At the MACE-MPA-0+D3(BJ) (machine-learned potential) level, HfZrS3Se (space group No. 156) (+3.6% biaxial strain in the (0001) plane, other dimensions held) (remark: without LO-TO splitting) shows a highest-frequency Γ mode without LO–TO splitting of 300 cm^-1.